Calculated properties

| compound | case | functional | remark | indium-115 quadrupolar coupling C_Q [MHz] |
|---|---|---|---|---|
| non-crystalline InGaZnO$_4$ formed by cooling at 3 kelvin per picosecond | In atom (bonded to 4 O; to 5 O without the defect; 2.29 Å from the defect) at an O vacancy (charge +2; the missing O was bonded to 3 In; nearest metals In at 2.2 Å, In at 2.3 Å, In at 2.4 Å, Zn at 2.8 Å and Ga at 3.4 Å) | HSE06 on r2SCAN geometries | such values missed their lab check, which had only other elements; a learned potential made the glass; includes a lasting rearrangement of the glass; the sign means little, as η is near 1 | 203 |